Calculated properties

[r2SCAN+rVV10 shifted to the HSE06 gap] TlPbBiS3 in P21/m: theoretical optical absorption onset relative to E_g = 0.21 eV, direct absorption edge (α = 10 μm⁻¹) = 2.08 eV, direct absorption coefficient at 589 nm = 10 per μm, ideal solar cell efficiency for a 0.5 μm thick absorber with direct absorption only = 26.5 %
[r2SCAN+rVV10 shifted to the HSE06 gap] orthorhombic TlBr in No. 63: theoretical optical absorption onset relative to E_g = 0.08 eV, direct absorption edge (α = 10 μm⁻¹) = 3.56 eV, direct absorption coefficient at 589 nm = 0.00 per μm, ideal solar cell efficiency for a 0.5 μm thick absorber with direct absorption only = 7.4 %
[r2SCAN+rVV10] orthorhombic BaAgK2Br5 in No. 36: K 3p orbital occupancy per atom = 6.0, band center ε_3p − E_VBM of occupied K states = -12.68 eV, Ag 4d orbital occupancy per atom = 9.9, band center ε_4d − E_VBM of occupied Ag states = -2.06 eV, Ba 5p orbital occupancy per atom = 6.0, band center ε_5p − E_VBM of occupied Ba states = -11.89 eV
[r2SCAN shifted to the HSE06 gap] monoclinic NbPrO4 in No. 15: RI (long-wavelength limit) = 2.07, electronic contribution to the dielectric constant = 4.28, optical constant n at 589 nm = 2.11, optical birefringence (λ → ∞) = 0.085, birefringence (λ = 589 nm) = 0.093, Abbe coefficient = 37